Calculated properties

formula & space group & system & theory & remark & result \\
\hline
oxygen vacancy in amorphous In–Ga–Sn–O (In:Ga:Sn = 1:1:1) & - & mean value over the sites & HISS & a learned potential made the glass; not checked against measurements & minimum one-hop energy barrier for vacancy migration, charge +2 0.84 eV \\
freestanding ZrO$_{2}$ membrane with ($\bar{1}$11) faces and 6 cation layers, derived from the monoclinic P21/c polymorph & - & H$_{2}$O-covered faces (2 per face), doped with 2 Y on Zr sites and 1 O vacancy per 44 Å² cell, dopants in the topmost cation layer & PBEsol on r2SCAN+rVV10 geometries & not checked against measurements & solution energy relative to bixbyite Y$_{2}$O$_{3}$ and monoclinic ZrO$_{2}$ -0.169 eV per Y \\
Re_6 cluster on 1L-WS$_{2}$ & - & unreacted adsorbed state & r2SCAN+rVV10 & this method missed its lab check & heaped or upright form energy, taken relative to the flat-lying form -2.94 eV \\
hydroxylated monoclinic ZrO$_{2}$($\bar{1}$11) surface (4.5 bridging OH/nm²) & - & surface Zr atom (bonded to 6 O, and to O of the adsorbate; 1.2 Å below the adsorbate-free surface's top heavy atom) beside intact adsorbed Hf(MeCp)2Me(OMe), adsorption density 0.75 nm⁻² & HSE06 ΔSCF on r2SCAN+rVV10 geometries & its lab check passed, but had no case like this; its calibration, in a metal, may not carry over; less sure for a transition metal in a compound & Zr 3d5/2 core ionization energy (relative to the vacuum level of the surface with no adsorbate, calibrated using one experimental peak) 186.49 eV \\
an extra F atom in amorphous Ti35Al15N50 & - & mean over cells, no tunneling & r2SCAN + harmonic transition-state theory & not checked against measurements; the glass itself settled at a saddle, which makes this unsure; a cell of the glass isn't fully settled; the settled glass's own saddles weren't calculated, which makes the barrier unsure; a most stable site has a host atom moved to another place, and a lower one may have been missed; for H in metallic glasses such barriers are mostly above the measured ones; a learned potential made the glass; may be off by several orders of magnitude & log₁₀ D (D in m²/s) at 25 °C -56.4; log₁₀ D (D in m²/s) at 100 °C -46.4; log₁₀ D (D in m²/s) at 400 °C -28.7 \\
CH$_{3}$NHCH$_{2}$CH$_{2}$N(CH$_{3}$)CH$_{3}$* → CH$_{3}$N(CH$_{3}$)CH$_{2}$CH$_{2}$NCH$_{3}$* + H* on the Al-terminated NiAl(100) surface & - & - & r2SCAN+rVV10//rev-vdW-DF2 & not checked against measurements & reaction energy E$_{rxn}$, non-interacting separate adsorbates -0.79 eV \\
zinc-blende AlAs & - & complex formed by a substitutional O impurity at the As site and an Al-site vacancy, charge -2, atom: Al with 1 O at 1.91 Å and 3 As at 2.48 to 2.52 Å, 1.9 Å from the defect & r2SCAN ΔSCF & such values missed their lab check, which had only other elements; one k-point can split like atoms by about 0.3 eV & Al 2p core-level binding energy shift from the defect-free crystal 0.49 eV; initial-state component of the aluminum 2p XPS chemical shift, referenced to the defect-free host 0.33 eV; ΔE$_{B}$(Al 2p) due to final-state effects (vs. the pristine host) 0.16 eV \\
2H-AlN & - & complex formed by a substitutional O impurity at the N site and a substitutional Zr impurity at the Al site, charge 0, spin 1, about Cs symmetry, nucleus: Al with 1 O at 1.82 Å and 3 N at 1.85 to 1.88 Å, 3.21 Å from the atom with the most spin, mean of 2 alike & r2SCAN on HSE06 geometries & the ground state is unsure; the isotropic part lacks core polarization & ²⁷Al isotropic hyperfine coupling constant 6.06 MHz; ²⁷Al anisotropic hyperfine constant b (A∥ = a + 2b) 0.52 MHz \\
interstitial O near the interface of SiO2 on the polar faces of 4H-SiC & - & 0.6 Å into the amorphous SiO2 from interface 2, the C face, (000-1), of 4H-SiC against SiO2, bonded to 2 Si at charge 0, bonded to 2 Si at charge -2 & TASK & one site in one model; shallow levels aren't counted; includes a wider rearrangement of the stack; its rebonding leaves an atom further out short of a bond; the defect moves or rebonds away from this site & favored charge state with the Fermi energy at the 4H-SiC VBM 0.00 e; stable charge state for E$_{F}$ at the 4H-SiC conduction band minimum -2 e \\
interstitial H in amorphous In-Sb oxide (In:Sb = 5:1) & - & - & DD-PBE0 & a learned potential made the glass; not checked against measurements; some of its traps are shallow in r2SCAN, and may ionise in a larger cell & standard deviation over sites of the energy difference ΔE (hydroxyl adjacent to two trapped electrons minus hydride) at charge -1 0.32 eV \\
[Fe(C$_{4}$H$_{4}$O$_{6}$)(OH)(H$_{2}$O)$_{3}$]− in water & - & distorted trigonal bipyramidal, quintet, ligand bound by 1 carboxyl O, protonated at alcohol O ×2; ligand, in any protonation state: L-tartrate & B3LYP-D4/C-PCM with no outer waters & - & highest normal-mode frequency (harmonic) 3818 cm^-1 \\
Si-N bond scission by aqueous H$_{3}$PO$_{4}$ in SiF$_{3}$-N(SiH$_{3}$)$_{2}$ (a model cluster for Si3N4) & - & associative alternative to the lowest reaction path identified, at 1 M etchant with 2 more explicit waters & PBE0-D3(BJ)/SMD//B3LYP-D4 & this method missed its lab check; ωB97M-V's Si-N barriers are far below those from measured etch rates & maximum Gibbs energy rise from the reactants or any minimum to a later transition state at 25 °C 37.2 kJ/mol \\
rutile MgF$_{2}$ & - & W interstitial, chemical potentials referenced to the elemental phases & hybrid DFT (HSE06) & a lower state may be missing; an unsure finite-size correction; a hybrid suits this metal reservoir poorly; not checked against measurements & formation energy E$_{f}$ of the defect with charge +5 for a Fermi level at the top of the valence band -11.13 eV \\
non-crystalline Al$_{2}$O$_{3}$ with 7.2 F atoms per square nanometre & - & ligand transfer F* + Al(C2H5)3 → C2H5* + AlF(C2H5)2, which hands C2H5 to a top Al atom (originally bonded to 2 O and 2 F), lateral cell area of 1.11 nm² & r2SCAN+rVV10 & not checked against measurements; one patch of a glass that a learned potential made; the surface is metastable, as it has a lower form & adsorption energy of the reactant in the initial state, negative when bound -1.80 eV; reaction energy from the separated reactants to the separated products -0.28 eV; reaction energy to the adsorbed products, referenced to the separated reactants, excluding desorption -1.37 eV; E$_{des}$ of the gaseous product 1.09 eV \\
BH$_{2}$ adsorbate on Ir(111) with a preadsorbed Me-amd density of 2.5 nm⁻² & - & 1.61 nm² cell, Me-amd: N,N'-dimethylacetamidinate & optB88-vdW//rev-vdW-DF2 & the same calculation in rev-vdW-DF2 missed its lab check on clean surfaces & formation energy relative to BH$_{3}$(g) and H$_{2}$(g) -1.86 eV \\
bare W(110) surface & - & surface W atom (bonded to H and 10 W, and to 2 C of the adsorbate; 0.1 Å above the adsorbate-free surface's top heavy atom) beside intact adsorbed butanal, adsorption density 0.88 nm⁻² & RPBE ΔSCF on r2SCAN+rVV10 geometries & its lab check passed, but had no case like this & W 4f7/2 core-level binding energy (CLBE, Fermi-level reference, aligned to one measured peak) 31.38 eV; ΔE$_{B}$(W 4f7/2) relative to the substrate line -0.01 eV \\
amorphous multicomponent oxide with In, Ga and Zn cations in a mole ratio of 1:3:6 & - & Zn atom (neighbours O at 1.91, 1.96, 1.98 and 1.99 Å; nearest metal Zn at 2.71 Å; 2.54 Å from the defect) at interstitial H (charge +1; as a hydroxyl; nearest metals Zn at 2.5 Å, Zn at 2.5 Å, Zn at 2.6 Å, Ga at 3.1 Å and In at 3.6 Å) & r2SCAN ΔSCF & not checked against measurements; a learned potential made the glass; includes a lasting rearrangement of the glass; without the cell's charged background, about 0.2 eV higher per unit of positive charge & E$_{B}$(Zn 2p) − ⟨E$_{B}$(Zn 2p, defect-free film)⟩ 0.45 eV \\
α-cristobalite SiO$_{2}$(101) surface with 4.9 single silanol groups per nm² & - & band of the Si-O stretch of OH bonded to Hf and Si (mixed with the torsion of OH bonded to Si; 2 modes per cell) at the reacting site before the step Hf-O-H* + Zr(NMe2)4 → Hf-O-Zr(NMe2)3* + HNMe2 (earlier: HfCl4 binds at O-H and loses Cl as HCl, then H2O replaces the grafted group's Cl with OH, releasing HCl (three times)), lateral cell size 1.6 nm² & rev-vdW-DF2 & - & average length of the stretching bonds 1.682 Å \\
bare Al(111) & - & etch step CF4(g) → CF2 (on 1 Al) + 2 F (each on 1 Al) (CF4 breaking its C-F bond), 1.10 nm² cell & transition-state theory on rev-vdW-DF2//r2SCAN+rVV10 & not checked against measurements & log10 of the rate per vacant site in s⁻¹ for barrier crossing from the gas phase, 1 Torr and 25 °C -12.6; log10 of the rate per vacant site in s⁻¹ for barrier crossing from the gas phase, 1 Torr and 250 °C -5.5; log10 of the rate per vacant site in s⁻¹ for barrier crossing from the gas phase, 1 Torr and 600 °C -1.5; log10 k$_{ads}$→TS (s⁻¹) at 25 °C, adsorbed state as reactant -4.4 \\
melt-quenched amorphous InGaZnO$_{4}$ (quench rate 3 K/ps) & - & O atom (bonded to 2 Ga and 1 Zn; 3.03 Å from the defect) at an O vacancy with one H 2.3 Å away (charge -1; as H on metal; the missing O was bonded to 2 In and 1 Ga; the metals nearest to the vacant site are Ga at 1.4 Å, In at 1.8 Å, In at 2.2 Å, Ga at 3.3 Å and Zn at 3.5 Å) & HSE06 on r2SCAN geometries & such values missed their lab check; a learned potential made the glass; metals trap two of the electrons, and in HSE06 such forms are almost never as stable as charge +1 & ¹⁷O quadrupolar coupling constant C_Q 5.56 MHz \\
diamond-cubic Ge & Fd$\bar{3}$m & complex formed by a P substitutional and a Sn substitutional, ground-state structure at each charge state q & DD-r2SCAN & - & triply degenerate eigenvalue of the elastic dipole tensor (q = +1, E$_{F}$ = E$_{v}$, > 0 for dilatation of the crystal) 3.5 eV \\
ZrHfO$_{4}$ & Pc & substitutional Y impurity at the Zr site, N↑ − N↓ equivalent to 2 μB at q = +1 and 1 μB at q = 0 & DFT (r2SCAN) & the same atoms are lower as another defect; one charge would lose its carrier to a band; the host itself traps this carrier about as well; this method missed its lab check & trap level E$_{t}$ − E$_{v}$ (1+/0) -0.14 eV; trap depth E$_{c}$ − E$_{t}$ (1+/0) 4.61 eV \\
O vacancy with 2 N in place of 2 O beside it near the interface of orthorhombic Hf0.5Zr0.5O2(100) on amorphous Al2O3 & - & within non-crystalline Al$_{2}$O$_{3}$, 0.7 Å from interface no. 1 & HISS & one site in one model; a metastable level in HSE06; the same calculation in HSE06 missed its lab check & E$_{t}$ − E$_{V}$ (+2/+1, o-Hf$_{0.5}$Zr$_{0.5}$O$_{2}$) 3.26 eV; E$_{t}$ − E$_{V}$ (+1/0, o-Hf$_{0.5}$Zr$_{0.5}$O$_{2}$) 3.00 eV \\
gaseous CHF2CF2CH2F & - & name: 1,1,2,2,3-pentafluoropropane & G0W0@ωB97X-D3(BJ)//ωB97X-D3(BJ) & - & electron binding energy of occupied level 7, numbered downward from the highest with degenerate levels taken together 17.0 eV; electron binding energy of occupied level 8, numbered downward from the highest with degenerate levels taken together 18.0 eV; electron binding energy of occupied level 9, numbered downward from the highest with degenerate levels taken together 18.1 eV; electron binding energy of occupied level 10, numbered downward from the highest with degenerate levels taken together 19.1 eV \\
4H-SiC(0001) with one F on each top Si atom & - & etch step (*C)3SiF + F(g) → (*C)2SiF2 + *C• (F• breaking the Si-C back bond, from the Si side), lateral cell area of 0.98 nm² & rev-vdW-DF2//r2SCAN+rVV10 & r2SCAN+rVV10 missed its lab check on barriers; on the hexagonally stacked one of this polytype's two terraces; semilocal DFT tends to lower or remove radicals' barriers & reaction barrier with respect to the adsorbed reactant 0.15 eV; transition-state energy relative to the separated reactants 0.04 eV; reverse reaction barrier 1.58 eV \\
reaction Ru(CH2CHCHCH2)(PhEt)* + O* → Ru(CH2CHCHCH)(PhEt)* + OH* on Ru(0001) precovered with 5.0 O per nm² & - & 1.59 nm² cell, PhEt: ethylbenzene & rev-vdW-DF2 & this method missed its lab check on clean surfaces' barriers; a pose with a barely broken bond is lower; an adsorbed state may be short-lived & activation barrier with respect to the separately adsorbed reactants 1.47 eV \\
amorphous In-Zn oxide (In:Zn = 1:1) & - & Zn atom (bonded to 4 O at 1.96 to 2.00 Å) (the lower in coupling of 2 such), defect-free, quenched sample 6 & HSE06 on r2SCAN geometries & such values missed their lab check; a learned potential made the glass & ⁶⁷Zn quadrupolar coupling constant C_Q 19.3 MHz \\
the fourth transition state in the aqueous cleavage of the W-N bond of WO2(OH)-NHWO2OH (a cluster model of the oxidised surface of a nitride of W) by HO2⁻ (keeping its O-O bond) & - & 3 further explicit waters, etchant at 1 mol/L, a path on which the metal first binds the new group; at this point: W-N breaks & B3LYP-D4/C-PCM & - & W–N distance to the leaving group 3.128 Å; imaginary frequency magnitude 60 cm^-1 \\
MoBr* + * → Mo* + Br* on Mo(111), with * a surface site & - & - & harmonic transition-state theory on r2SCAN+rVV10//rev-vdW-DF2 & the same calculation in rev-vdW-DF2 missed its lab check on barriers; only an estimate, as no saddle converged & log10(k$_{1}$/s⁻¹), forward step, T = 200 °C 9.0; log10(k$_{1}$/s⁻¹), forward step, T = 300 °C 9.6; log10(k$_{1}$/s⁻¹), forward step, T = 400 °C 10.1; log10 k$_{b}$ (s⁻¹ per site, unit coverages) at 300 °C 9.5 \\
Si–Si bond oxidation in SiH(SiH$_{3}$)F-SiH$_{3}$ (Si cluster model) by aqueous ClO⁻ & - & 3 additional explicit water molecules, 1 M etchant, stepwise oxidation & B3LYP-D4/C-PCM & this method missed its lab check; only the oxidant's O transfer was searched, and its Cl transfer may be much faster & Gibbs free energy at 25 °C of the upper point relative to the lower point (points taken from the ωB97M-V barrier) 13.8 kJ/mol \\
bilayer of a-HfO$_{2}$ on top of a-Al$_{2}$O$_{3}$ & - & O atom (bonded to 3 Hf at 2.04 to 2.36 Å; 4.7 Å from the defect's centre; 3.3 Å into the amorphous HfO2 from the other interface) at an O vacancy (charge 0; 4.1 Å into the amorphous HfO2 from the interface) in a stack & r2SCAN ΔSCF on HSE06 geometries & atoms' shifts narrowly missed their lab check; one small model of the interface & O 1s core-level shift with respect to the mean binding energy in the interior of a-HfO$_{2}$ without the defect -0.38 eV \\
Ga adatom on free-standing 1L 1H-MoTe$_{2}$ with one top-face Te atom exchanged for O & - & - & RPBE on r2SCAN+rVV10 geometries & not checked against measurements & through-sheet diffusion barrier from above, starting at the landing site 2.51 eV; penetration barrier from below, relative to the landing site 2.15 eV \\